Computed values

reduced-density amorphous InGaZnO4 (ρ = 4.75 g cm⁻³), O atom (bonded to 3 Ga; 3.94 Å from the defect) at interstitial H (charge +1; as a hydroxyl; nearest metals Ga at 2.4 Å, Ga at 2.6 Å, Zn at 2.7 Å, Zn at 2.9 Å and In at 3.2 Å) / r2SCAN (remark: not checked against measurements; a learned potential made the glass; without the cell's charged background, about 0.2 eV higher per unit of positive charge; with the core hole its sign may differ) / O 1s binding energy shift without final-state effects, relative to the O average in the defect-free film: 0.34 eV / initial-state chemical shift of the O 1s XPS binding energy from the same atom's defect-free value: 0.18 eV